DFT results

* monoclinic Lu2Se3 (lutetium selenide) (C2/m): ωB97X calculated band gap 6.36 eV
* Pd8Si3Ge (I4mm): HISS calculated band gap 0.00 eV
* cubic Ba2TiPdO6 (barium titanium palladium oxide) (Fm-3m): LDA calculated band gap 0.54 eV
* Zr2GaN (C2/m): HSE calculated band gap 0.00 eV
* SrCaRh4Sn4 (Cmmm), +1.5% uniaxial strain along [001]: TM calculated band gap 0.00 eV
* monoclinic Li2AlIrO4 (lithium aluminum iridium oxide) (P2/m), +2% biaxial strain in the (100) plane, other dimensions held: DSH calculated band gap 4.92 eV
* rhombohedral intermetallic Co2NiSn4 (R-3m): HSE calculated band gap 0.00 eV
* cubic RhAsSe (P213): DD-r2SCANH calculated band gap 1.37 eV